First-principles data

We ran PBE0-D3(BJ)/SMD//B3LYP-D4 on the B(OH)F-OSi(OH)<sub>3</sub> + HF reaction in water (B–O cleavage, borosilicate glass cluster model) (explicit solvation by 3 further H2O, 1 mol dm⁻³ etchant, by an associative mechanism) (remark: this method missed its lab check) and found that its Gibbs energy of the reactant complex relative to the separated reactants (25 °C) is 15.4 kJ/mol, its Gibbs energy of the first transition state relative to the separated reactants (B-F forms and H transfer, 25 °C) is 35.3 kJ/mol, its Gibbs energy of the first intermediate relative to the separated reactants (adduct, 25 °C) is -10.5 kJ/mol, its Gibbs energy of the second intermediate relative to the separated reactants (adduct, 25 °C) is 10.2 kJ/mol, its Gibbs energy of the third transition state relative to the separated reactants (B-O breaks, 25 °C) is 31.0 kJ/mol and its Gibbs energy of the product complex relative to the separated reactants (25 °C) is 0.0 kJ/mol.

When the aqueous cleavage of the Si-Si bond of SiH2(OH)-SiH2PH2 (a cluster model of phosphorus-doped silicon) by F⁻ (explicit solvation by 3 further H2O, 1 mol dm⁻³ etchant, by an associative mechanism) is calculated with ωB97M-V/SMD//B3LYP-D4 (remark: this method missed its lab check), the Gibbs energy of the reactant complex relative to the separated reactants (25 °C) is 20.0 kJ/mol, the Gibbs energy of the first transition state relative to the separated reactants (Si-F forms, 25 °C) is 47.2 kJ/mol, the Gibbs energy of the first intermediate relative to the separated reactants (adduct, 25 °C) is 30.4 kJ/mol, the Gibbs energy of the second transition state relative to the separated reactants (Si-Si breaks, 25 °C) is 49.5 kJ/mol, the Gibbs energy of the second intermediate relative to the separated reactants (with the bond broken and a new group on the center, 25 °C) is 41.2 kJ/mol and the Gibbs energy of the third transition state relative to the separated reactants (H transfer, 25 °C) is 43.0 kJ/mol.

We ran ωB97M-V/SMD//B3LYP-D4 on the aqueous cleavage of the Zn-O bond of Zn(OH)(H2O)2-OIn(OH)2(H2O) (a cluster model of an oxide of In, Ga, Zn or Sn, such as IGZO or ITO) by HCl (3 further explicit waters, etchant at 1 mol/L, its parts already together, a path on which the metal first binds the new group) (remark: this method missed its lab check; includes the metal's uptake of water; the metal may hold too few waters; forms with a further bridge, which can be much lower, were left out) and found that its Gibbs energy of the reactant complex relative to the separated reactants (25 °C) is -56.4 kJ/mol, its Gibbs energy of the first transition state relative to the separated reactants (Zn-Cl forms, 25 °C) is -51.0 kJ/mol, its Gibbs energy of the intermediate relative to the separated reactants (with the bond whole and a new group other than water on the metal, 25 °C) is -80.0 kJ/mol, its Gibbs energy of the second transition state relative to the separated reactants (Zn-O breaks, 25 °C) is -52.2 kJ/mol and its Gibbs energy of the product complex relative to the separated reactants (25 °C) is -71.7 kJ/mol.

When the aqueous cleavage of the Hf-O bond of Hf(OH)3-OAl(OH)2(H2O) (a cluster model of doped or mixed HfO2) by F⁻ (3 added explicit waters, c(etchant) = 1 mol/L, via initial addition of the new group to the metal) is calculated with PBE0-D3(BJ)/SMD//B3LYP-D4 (remark: this method missed its lab check; includes the metal's uptake of water; the metal may hold too few waters; forms with a further bridge, which can be much lower, were left out), the Gibbs energy of the reactant complex relative to the separated reactants (25 °C) is -56.8 kJ/mol, the Gibbs energy of the first transition state relative to the separated reactants (Hf-F forms, 25 °C) is -14.8 kJ/mol, the Gibbs energy of the intermediate relative to the separated reactants (with the bond whole and a new group other than water on the metal, 25 °C) is -84.8 kJ/mol, the Gibbs energy of the second transition state relative to the separated reactants (Hf-O breaks, 25 °C) is -36.5 kJ/mol and the Gibbs energy of the product complex relative to the separated reactants (25 °C) is -73.7 kJ/mol.

When the aqueous cleavage of the Si-O bond of Si(CH3)2-O in the ring Si(CH3)2O(SiH2O)2 (a cluster model of a low-k organosilicate) by OH⁻ (explicit solvation by 3 further H2O, 1 mol dm⁻³ etchant, by an associative mechanism) is calculated with r²SCAN-D4/SMD//B3LYP-D4 (remark: this method missed its lab check), the Gibbs energy of the reactant complex relative to the separated reactants (25 °C) is 33.3 kJ/mol, the Gibbs energy of the first transition state relative to the separated reactants (Si-O forms, 25 °C) is 56.4 kJ/mol, the Gibbs energy of the intermediate relative to the separated reactants (adduct, 25 °C) is 42.8 kJ/mol, the Gibbs energy of the second transition state relative to the separated reactants (Si-O breaks, 25 °C) is 46.9 kJ/mol and the Gibbs energy of the product complex relative to the separated reactants (25 °C) is -25.3 kJ/mol.

We ran LC-ωPBE-D3(BJ)/SMD//B3LYP-D4 on the aqueous cleavage of the Si-Si bond of SiF-Si across the dimer of a nine-atom cage cut from Si(100) and capped with H (a cluster model of silicon) by HF (3 further explicit waters, etchant at 1 mol/L, associative path) (remark: this method missed its lab check) and found that its Gibbs energy of the reactant complex relative to the separated reactants (25 °C) is 30.5 kJ/mol, its Gibbs energy of the first transition state relative to the separated reactants (Si-F forms and H transfer, 25 °C) is 56.4 kJ/mol, its Gibbs energy of the first intermediate relative to the separated reactants (adduct, 25 °C) is 53.6 kJ/mol, its Gibbs energy of the second transition state relative to the separated reactants (Si-Si breaks, 25 °C) is 87.7 kJ/mol, its Gibbs energy of the second intermediate relative to the separated reactants (with the bond broken and a new group on the center, 25 °C) is 81.6 kJ/mol and its Gibbs energy of the product complex relative to the separated reactants (25 °C) is -64.8 kJ/mol.

When the wet-etch step in which liquid water breaks the Si-C bond of Si(OH)<sub>3</sub>-CH(SiH<sub>3</sub>)<sub>2</sub> (cluster model for SiC or SiCO) (extra explicit H2O: 3, medium: pure water, mechanism: associative) is calculated with PBE0-D3(BJ)/SMD//B3LYP-D4 (remark: this method missed its lab check), the Gibbs energy of the reactant complex relative to the separated reactants (25 °C) is 7.4 kJ/mol, the Gibbs energy of the intermediate relative to the separated reactants (adduct, 25 °C) is 103.7 kJ/mol, the Gibbs energy of the second transition state relative to the separated reactants (Si-C breaks and 3 H transfers, 25 °C) is 145.5 kJ/mol and the Gibbs energy of the product complex relative to the separated reactants (25 °C) is -61.9 kJ/mol.

We ran ωB97M-V/SMD//B3LYP-D4 on OH⁻ attack on SiH(SiH<sub>3</sub>)<sub>2</sub>-H (a cluster representing silicon) with Si–H cleavage in water (no further explicit waters, etchant at 1 mol/L, associative path) (remark: this method missed its lab check; with so few waters the separated reactants lie too high, so the etchant seems too reactive) and found that its Gibbs energy of the reactant complex relative to the separated reactants (25 °C) is 18.5 kJ/mol, its Gibbs energy of the first transition state relative to the separated reactants (Si-O forms, 25 °C) is 27.0 kJ/mol, its Gibbs energy of the intermediate relative to the separated reactants (adduct, 25 °C) is -19.5 kJ/mol, its Gibbs energy of the second transition state relative to the separated reactants (Si-H breaks and H transfer, 25 °C) is 21.1 kJ/mol and its Gibbs energy of the product complex relative to the separated reactants (25 °C) is -75.1 kJ/mol.

When the aqueous cleavage of the Si-C bond of Si(OH)3-CH=CH2 (a cluster model of a low-k film, as made or after a plasma) by F⁻ (3 further explicit waters, etchant at 1 mol/L, associative path) is calculated with PBE0-D3(BJ)/SMD//B3LYP-D4 (remark: this method missed its lab check), the Gibbs energy of the reactant complex relative to the separated reactants (25 °C) is 13.9 kJ/mol, the Gibbs energy of the first transition state relative to the separated reactants (Si-F forms, 25 °C) is 58.7 kJ/mol, the Gibbs energy of the intermediate relative to the separated reactants (adduct, 25 °C) is 44.7 kJ/mol, the Gibbs energy of the second transition state relative to the separated reactants (Si-C breaks and 2 H transfers, 25 °C) is 139.8 kJ/mol and the Gibbs energy of the product complex relative to the separated reactants (25 °C) is -60.1 kJ/mol.

We ran ωB97M-V/SMD//B3LYP-D4 on the aqueous cleavage of the Si-O bond of Si(CH2Cl)(OH)2-OSiH3 (a cluster model of a low-k film or a silane's monolayer) by F⁻ (explicit solvation by 3 further H2O, 1 mol dm⁻³ etchant, by an associative mechanism) (remark: this method missed its lab check) and found that its Gibbs energy of the reactant complex relative to the separated reactants (25 °C) is 13.5 kJ/mol, its Gibbs energy of the first transition state relative to the separated reactants (Si-F forms, 25 °C) is 38.2 kJ/mol, its Gibbs energy of the intermediate relative to the separated reactants (adduct, 25 °C) is 29.4 kJ/mol, its Gibbs energy of the second transition state relative to the separated reactants (Si-O breaks, 25 °C) is 61.9 kJ/mol and its Gibbs energy of the product complex relative to the separated reactants (25 °C) is 35.7 kJ/mol.

We ran LC-ωPBE-D3(BJ)/SMD//B3LYP-D4 on ethylenediamine-assisted hydrolysis of the Si–O bond in SiF<sub>3</sub>-OSi(OH)<sub>3</sub> (SiO<sub>2</sub> cluster model) in aqueous solution (explicit solvation by 3 further H2O, 1 mol dm⁻³ etchant, by an associative mechanism) (remark: this method missed its lab check) and found that its Gibbs energy of the reactant complex relative to the separated reactants (25 °C) is -11.1 kJ/mol, its Gibbs energy of the first transition state relative to the separated reactants (Si-O forms, 25 °C) is 2.4 kJ/mol, its Gibbs energy of the first intermediate relative to the separated reactants (adduct, 25 °C) is -17.4 kJ/mol, its Gibbs energy of the second transition state relative to the separated reactants (2 H transfers, 25 °C) is -11.1 kJ/mol, its Gibbs energy of the second intermediate relative to the separated reactants (adduct, 25 °C) is -68.1 kJ/mol and its Gibbs energy of the third transition state relative to the separated reactants (Si-O forms and H transfer, 25 °C) is -28.3 kJ/mol.

We ran PBE0-D3(BJ)/SMD//B3LYP-D4 on the aqueous cleavage of the Ge-Si bond of Ge(OSiH3)2(SiH3)-SiH3 (a cluster model of SiGe under its native oxide) by F⁻ (explicit solvation by 3 further H2O, 1 mol dm⁻³ etchant, by an associative mechanism) (remark: this method missed its lab check) and found that its Gibbs energy of the reactant complex relative to the separated reactants (25 °C) is 18.9 kJ/mol, its Gibbs energy of the first intermediate relative to the separated reactants (adduct, 25 °C) is 25.4 kJ/mol, its Gibbs energy of the second transition state relative to the separated reactants (Ge-O forms and Ge-Si breaks, 25 °C) is 141.0 kJ/mol, its Gibbs energy of the second intermediate relative to the separated reactants (with the bond broken and a new group on the center, 25 °C) is 134.7 kJ/mol and its Gibbs energy of the product complex relative to the separated reactants (25 °C) is 9.7 kJ/mol.

When B–O bond cleavage in B(OH)F-OSi(OH)<sub>3</sub> (a borosilicate glass cluster model) by OH⁻ in aqueous solution (explicit solvation by 3 further H2O, 1 mol dm⁻³ etchant, by an associative mechanism) is calculated with PBE0-D3(BJ)/SMD//B3LYP-D4 (remark: this method missed its lab check), the Gibbs energy of the reactant complex relative to the separated reactants (25 °C) is -35.4 kJ/mol, the Gibbs energy of the first transition state relative to the separated reactants (B-O forms and H transfer, 25 °C) is -11.2 kJ/mol, the Gibbs energy of the intermediate relative to the separated reactants (adduct, 25 °C) is -66.6 kJ/mol, the Gibbs energy of the second transition state relative to the separated reactants (B-O breaks, 25 °C) is -1.8 kJ/mol and the Gibbs energy of the product complex relative to the separated reactants (25 °C) is -57.6 kJ/mol.

We ran ωB97M-V/SMD//B3LYP-D4 on Ge–O bond scission by H<sub>3</sub>PO<sub>4</sub> in water for GeH<sub>2</sub>(GeH<sub>3</sub>)–OH (a cluster model of Ge) (explicit solvation by 3 further H2O, 1 mol dm⁻³ etchant, by an associative mechanism) (remark: this method missed its lab check) and found that its Gibbs energy of the reactant complex relative to the separated reactants (25 °C) is 19.3 kJ/mol, its Gibbs energy of the first transition state relative to the separated reactants (Ge-O forms and H transfer, 25 °C) is 47.7 kJ/mol, its Gibbs energy of the intermediate relative to the separated reactants (adduct, 25 °C) is 9.3 kJ/mol and its Gibbs energy of the product complex relative to the separated reactants (25 °C) is -0.7 kJ/mol.

We ran ωB97M-V/C-PCM//B3LYP-D4 on W-O cleavage by aqueous HO<sub>2</sub>⁻ (O-O bond preserved) in a WO<sub>2</sub>(OH)-OWO<sub>2</sub>OH cluster representing WO<sub>3</sub> (3 added explicit waters, c(etchant) = 1 mol/L, via initial addition of the new group to the metal) (remark: this method missed its lab check; includes the metal's uptake of water; the metal may hold too few waters; forms with a further bridge, which can be much lower, were left out) and found that its Gibbs energy of the reactant complex relative to the separated reactants (25 °C) is -113.1 kJ/mol, its Gibbs energy of the first intermediate relative to the separated reactants (with the bond whole and a new group other than water on the metal, 25 °C) is -108.5 kJ/mol, its Gibbs energy of the second intermediate relative to the separated reactants (with the bond whole and a new group other than water on the metal, 25 °C) is -111.7 kJ/mol and its Gibbs energy of the product complex relative to the separated reactants (25 °C) is -82.8 kJ/mol.

When the aqueous cleavage of the Hf-N bond of Hf(NH2)3-NHHf(NH2)3 (a cluster model of a nitrogen-rich nitride of Hf) by H3PO4 (3 added explicit waters, c(etchant) = 1 mol/L, via initial addition of the new group to the metal) is calculated with PBE0-D3(BJ)/SMD//B3LYP-D4 (remark: this method missed its lab check; includes the metal's uptake of water; the metal may hold too few waters; forms with a further bridge, which can be much lower, were left out), the Gibbs energy of the reactant complex relative to the separated reactants (25 °C) is -440.2 kJ/mol, the Gibbs energy of the first transition state relative to the separated reactants (Hf-O forms, 25 °C) is -434.0 kJ/mol, the Gibbs energy of the first intermediate relative to the separated reactants (with the bond whole and a new group other than water on the metal, 25 °C) is -540.4 kJ/mol, the Gibbs energy of the second transition state relative to the separated reactants (H transfer, 25 °C) is -501.0 kJ/mol, the Gibbs energy of the second intermediate relative to the separated reactants (with the bond whole and a new group other than water on the metal, 25 °C) is -533.8 kJ/mol and the Gibbs energy of the third transition state relative to the separated reactants (Hf-O forms, 25 °C) is -514.4 kJ/mol.

We ran PBE0-D3(BJ)/SMD//B3LYP-D4 on the aqueous cleavage of the Si-P bond of SiH2(OH)-PH2 (a cluster model of phosphorus-doped silicon) by HF2⁻ (explicit solvation by 3 further H2O, 1 mol dm⁻³ etchant, by an associative mechanism) (remark: this method missed its lab check) and found that its Gibbs energy of the reactant complex relative to the separated reactants (25 °C) is 17.4 kJ/mol, its Gibbs energy of the intermediate relative to the separated reactants (adduct, 25 °C) is 33.2 kJ/mol, its Gibbs energy of the second transition state relative to the separated reactants (Si-P breaks and H transfer, 25 °C) is 35.7 kJ/mol and its Gibbs energy of the product complex relative to the separated reactants (25 °C) is -60.0 kJ/mol.

When Si nitride Si-N bond cleavage by HF + H<sub>3</sub>O⁺ (Si(NH<sub>2</sub>)<sub>2</sub>(OH)-NHSiH<sub>3</sub> cluster, water as solvent) (associative reaction path, 1 M etchant as a preformed complex, 3 added explicit waters) is calculated with ωB97M-V/C-PCM//B3LYP-D4 (remark: this method missed its lab check), the Gibbs energy of the reactant complex relative to the separated reactants (25 °C) is -30.9 kJ/mol, the Gibbs energy of the first transition state relative to the separated reactants (Si-F forms and H transfer, 25 °C) is -20.6 kJ/mol, the Gibbs energy of the first intermediate relative to the separated reactants (adduct, 25 °C) is -53.7 kJ/mol, the Gibbs energy of the second intermediate relative to the separated reactants (adduct, 25 °C) is -116.0 kJ/mol, the Gibbs energy of the third transition state relative to the separated reactants (Si-O forms, 25 °C) is -93.4 kJ/mol and the Gibbs energy of the third intermediate relative to the separated reactants (adduct, 25 °C) is -100.6 kJ/mol.

When aqueous Zr-O scission with H<sub>2</sub>SO<sub>4</sub> as the etching species (Zr(OH)<sub>3</sub>-OZr(OH)<sub>3</sub> cluster for ZrO<sub>2</sub>) (1 M pre-complexed etchant, +3 explicit H2O, new metal-ligand bond forms first) is calculated with PBE0-D3(BJ)/SMD//B3LYP-D4 (remark: this method missed its lab check; includes the metal's uptake of water; the metal may hold too few waters; forms with a further bridge, which can be much lower, were left out), the Gibbs energy of the reactant complex relative to the separated reactants (25 °C) is -100.2 kJ/mol, the Gibbs energy of the first transition state relative to the separated reactants (Zr-O forms, 25 °C) is -69.8 kJ/mol, the Gibbs energy of the first intermediate relative to the separated reactants (with the bond whole and a new group other than water on the metal, 25 °C) is -127.8 kJ/mol, the Gibbs energy of the second intermediate relative to the separated reactants (with the bond whole and a new group other than water on the metal, 25 °C) is -99.8 kJ/mol, the Gibbs energy of the third transition state relative to the separated reactants (Zr-O breaks, 25 °C) is -85.1 kJ/mol and the Gibbs energy of the product complex relative to the separated reactants (25 °C) is -93.5 kJ/mol.

We ran ωB97M-V/SMD//B3LYP-D4 on the Hf-N bond-breaking reaction in wet etching of an oxidized hafnium nitride surface (modeled as the cluster Hf(OH)<sub>3</sub>-NH<sub>2</sub>) by aqueous HCl (1 M pre-complexed etchant, +3 explicit H2O, new metal-ligand bond forms first) (remark: this method missed its lab check; includes the metal's uptake of water; the metal may hold too few waters) and found that its Gibbs energy of the reactant complex relative to the separated reactants (25 °C) is -172.9 kJ/mol, its Gibbs energy of the first transition state relative to the separated reactants (Hf-Cl forms, 25 °C) is -132.4 kJ/mol, its Gibbs energy of the intermediate relative to the separated reactants (with the bond whole and a new group other than water on the metal, 25 °C) is -169.8 kJ/mol, its Gibbs energy of the second transition state relative to the separated reactants (Hf-N breaks and H transfer, 25 °C) is -108.4 kJ/mol and its Gibbs energy of the product complex relative to the separated reactants (25 °C) is -167.8 kJ/mol.

When the aqueous-phase F⁻ attack that cleaves the Si–N bond of the SiN_x model cluster Si(NH<sub>2</sub>)F<sub>2</sub>-N(SiH<sub>3</sub>)<sub>2</sub> (explicit solvation by 3 further H2O, 1 mol dm⁻³ etchant, by an associative mechanism) is calculated with r²SCAN-D4/SMD//B3LYP-D4 (remark: this method missed its lab check), the Gibbs energy of the reactant complex relative to the separated reactants (25 °C) is 23.4 kJ/mol, the Gibbs energy of the first transition state relative to the separated reactants (Si-F forms, 25 °C) is 39.4 kJ/mol, the Gibbs energy of the first intermediate relative to the separated reactants (adduct, 25 °C) is -16.0 kJ/mol, the Gibbs energy of the second transition state relative to the separated reactants (Si-O forms and 2 H transfers, 25 °C) is 31.6 kJ/mol, the Gibbs energy of the second intermediate relative to the separated reactants (adduct, 25 °C) is -44.1 kJ/mol and the Gibbs energy of the third intermediate relative to the separated reactants (adduct, 25 °C) is 13.7 kJ/mol.

When Si(OH)F<sub>2</sub>–CH<sub>3</sub> + H<sub>3</sub>O⁺(aq) (Si–C acid hydrolysis, low-k OSG cluster model) (explicit solvation by 3 further H2O, 1 mol dm⁻³ etchant, by an associative mechanism) is calculated with PBE0-D3(BJ)/SMD//B3LYP-D4 (remark: this method missed its lab check; probably too high, as the hydronium must stay beside the bond), the Gibbs energy of the reactant complex relative to the separated reactants (25 °C) is 27.8 kJ/mol, the Gibbs energy of the intermediate relative to the separated reactants (adduct, 25 °C) is 68.2 kJ/mol, the Gibbs energy of the second transition state relative to the separated reactants (Si-C breaks and 3 H transfers, 25 °C) is 185.9 kJ/mol and the Gibbs energy of the product complex relative to the separated reactants (25 °C) is -35.1 kJ/mol.

When the aqueous cleavage of the Hf-O bond of Hf(OH)3-OHf(OH)3 (a cluster model of HfO2) by NH3 (3 further explicit waters, etchant at 1 mol/L, a path on which the metal first binds the new group) is calculated with LC-ωPBE-D3(BJ)/SMD//B3LYP-D4 (remark: this method missed its lab check; includes the metal's uptake of water; the metal may hold too few waters; forms with a further bridge, which can be much lower, were left out), the Gibbs energy of the reactant complex relative to the separated reactants (25 °C) is -76.3 kJ/mol, the Gibbs energy of the first transition state relative to the separated reactants (Hf-N forms, 25 °C) is -56.3 kJ/mol, the Gibbs energy of the intermediate relative to the separated reactants (with the bond whole and a new group other than water on the metal, 25 °C) is -113.2 kJ/mol, the Gibbs energy of the second transition state relative to the separated reactants (Hf-O breaks, 25 °C) is -45.2 kJ/mol and the Gibbs energy of the product complex relative to the separated reactants (25 °C) is -57.9 kJ/mol.

When the hydrolytic cleavage of the Si-C bond in aqueous Si(CH<sub>3</sub>)<sub>3</sub>-CH<sub>3</sub> (a cluster representing a low-k OSG dielectric) (3 further explicit waters, in pure water, dissociative path) is calculated with ωB97M-V/C-PCM//B3LYP-D4 (remark: this method missed its lab check), the Gibbs energy of the reactant complex relative to the separated reactants (25 °C) is 30.2 kJ/mol, the Gibbs energy of the first transition state relative to the separated reactants (Si-C breaks and H transfer, 25 °C) is 231.4 kJ/mol, the Gibbs energy of the intermediate relative to the separated reactants (with the bond broken and nothing in its place, 25 °C) is 231.4 kJ/mol and the Gibbs energy of the product complex relative to the separated reactants (25 °C) is -72.3 kJ/mol.

We ran r²SCAN-D4/SMD//B3LYP-D4 on H<sub>3</sub>O⁺-assisted Si–N scission of Si(OSiH<sub>3</sub>)(NH<sub>2</sub>)<sub>2</sub>-NHSiH<sub>3</sub> (SiON cluster model) by HF in water (associative reaction path, 1 M etchant as a preformed complex, 3 added explicit waters) (remark: this method missed its lab check) and found that its Gibbs energy of the reactant complex relative to the separated reactants (25 °C) is -20.4 kJ/mol, its Gibbs energy of the first transition state relative to the separated reactants (Si-F forms and H transfer, 25 °C) is -6.8 kJ/mol, its Gibbs energy of the first intermediate relative to the separated reactants (adduct, 25 °C) is -46.2 kJ/mol, its Gibbs energy of the second intermediate relative to the separated reactants (adduct, 25 °C) is -88.6 kJ/mol, its Gibbs energy of the third transition state relative to the separated reactants (Si-O forms, 25 °C) is -64.9 kJ/mol and its Gibbs energy of the third intermediate relative to the separated reactants (adduct, 25 °C) is -89.8 kJ/mol.

We ran PBE0-D3(BJ)/SMD//B3LYP-D4 on the aqueous cleavage of the Si-N bond of SiF3-NHSi(OH)3 (a cluster model of silicon nitride) by HF with H3O⁺ (3 further explicit waters, etchant at 1 mol/L, its parts already together, associative path) (remark: this method missed its lab check) and found that its Gibbs energy of the reactant complex relative to the separated reactants (25 °C) is 18.8 kJ/mol, its Gibbs energy of the first transition state relative to the separated reactants (Si-F forms and H transfer, 25 °C) is 38.7 kJ/mol, its Gibbs energy of the first intermediate relative to the separated reactants (adduct, 25 °C) is 19.4 kJ/mol, its Gibbs energy of the second transition state relative to the separated reactants (H transfer, 25 °C) is 25.2 kJ/mol, its Gibbs energy of the second intermediate relative to the separated reactants (adduct, 25 °C) is -16.9 kJ/mol and its Gibbs energy of the third transition state relative to the separated reactants (Si-O forms and H transfer, 25 °C) is -2.6 kJ/mol.

We ran r²SCAN-D4/SMD//B3LYP-D4 on the oxidation by aqueous HO<sub>2</sub>⁻ of the Si-Si bond at a (100)-like SiH<sub>2</sub>-Si edge site of the H-terminated Si10 cage model of silicon (1 M etchant, +3 explicit H2O, multi-step oxidation) (remark: this method missed its lab check) and found that its Gibbs energy of the reactant complex relative to the separated reactants (25 °C) is 28.9 kJ/mol, its Gibbs energy of the first transition state relative to the separated reactants (Si-O forms, 25 °C) is 31.9 kJ/mol, its Gibbs energy of the intermediate relative to the separated reactants (adduct, 25 °C) is 12.2 kJ/mol, its Gibbs energy of the second transition state relative to the separated reactants (Si-O forms, Si-Si breaks and O-O breaks, 25 °C) is 17.0 kJ/mol and its Gibbs energy of the product complex relative to the separated reactants (25 °C) is -455.6 kJ/mol.

When the cleavage of the Si–N bond of the silicon nitride cluster model Si(NHSiH<sub>3</sub>)<sub>2</sub>(NH<sub>2</sub>)-NH<sub>2</sub> by HF in aqueous solution (explicit solvation by 3 further H2O, 1 mol dm⁻³ etchant, by an associative mechanism) is calculated with ωB97M-V/C-PCM//B3LYP-D4 (remark: this method missed its lab check), the Gibbs energy of the reactant complex relative to the separated reactants (25 °C) is 8.0 kJ/mol, the Gibbs energy of the first transition state relative to the separated reactants (Si-F forms, 25 °C) is 26.2 kJ/mol, the Gibbs energy of the first intermediate relative to the separated reactants (adduct, 25 °C) is -37.7 kJ/mol, the Gibbs energy of the second intermediate relative to the separated reactants (adduct, 25 °C) is -42.2 kJ/mol, the Gibbs energy of the second transition state relative to the separated reactants (Si-N breaks, 25 °C) is -25.5 kJ/mol and the Gibbs energy of the product complex relative to the separated reactants (25 °C) is -88.3 kJ/mol.

When the aqueous cleavage of the Si-O bond of Si(OH)F2-OSiH3 (a cluster model of SiO2) by HF2⁻ (no further explicit waters, etchant at 1 mol/L, associative path) is calculated with ωB97M-V/C-PCM//B3LYP-D4 (remark: this method missed its lab check; with so few waters the separated reactants lie too high, so the etchant seems too reactive), the Gibbs energy of the reactant complex relative to the separated reactants (25 °C) is -4.6 kJ/mol, the Gibbs energy of the first transition state relative to the separated reactants (Si-F forms, 25 °C) is 5.3 kJ/mol, the Gibbs energy of the intermediate relative to the separated reactants (adduct, 25 °C) is -23.1 kJ/mol, the Gibbs energy of the second transition state relative to the separated reactants (Si-O breaks and H transfer, 25 °C) is 24.4 kJ/mol and the Gibbs energy of the product complex relative to the separated reactants (25 °C) is -34.6 kJ/mol.

When the aqueous cleavage of the Ge-Ge bond of Ge(GeH3)2F-GeH3 (a cluster model of germanium) by OH⁻ (3 further explicit waters, etchant at 1 mol/L) is calculated with ωB97M-V/C-PCM//B3LYP-D4 (remark: this method missed its lab check), the Gibbs energy of the reactant complex relative to the separated reactants (25 °C) is 19.1 kJ/mol and the Gibbs energy of the product complex relative to the separated reactants (25 °C) is 13.3 kJ/mol.

We ran ωB97M-V/C-PCM//B3LYP-D4 on the hydrolytic cleavage of the Si-C bond in aqueous Si(OH)<sub>3</sub>-CH<sub>3</sub> (a cluster representing a low-k OSG dielectric) (extra explicit H2O: 3, medium: pure water, mechanism: associative) (remark: this method missed its lab check) and found that its Gibbs energy of the reactant complex relative to the separated reactants (25 °C) is 10.6 kJ/mol, its Gibbs energy of the intermediate relative to the separated reactants (adduct, 25 °C) is 119.4 kJ/mol, its Gibbs energy of the second transition state relative to the separated reactants (Si-C breaks and H transfer, 25 °C) is 214.1 kJ/mol and its Gibbs energy of the product complex relative to the separated reactants (25 °C) is -75.9 kJ/mol.

When Nb-N scission by HF at an oxidized Nb nitride surface (aqueous, cluster model NbO(OH)₂-NHNbO(OH)₂) (3 further explicit waters, etchant at 1 mol/L, a path on which the metal first binds the new group) is calculated with ωB97M-V/SMD//B3LYP-D4 (remark: this method missed its lab check; includes the metal's uptake of water; the metal may hold too few waters; forms with a further bridge, which can be much lower, were left out), the Gibbs energy of the reactant complex relative to the separated reactants (25 °C) is -35.0 kJ/mol, the Gibbs energy of the intermediate relative to the separated reactants (with the bond whole and a new group other than water on the metal, 25 °C) is -97.5 kJ/mol, the Gibbs energy of the second transition state relative to the separated reactants (Nb-N breaks and H transfer, 25 °C) is -55.1 kJ/mol and the Gibbs energy of the product complex relative to the separated reactants (25 °C) is -127.0 kJ/mol.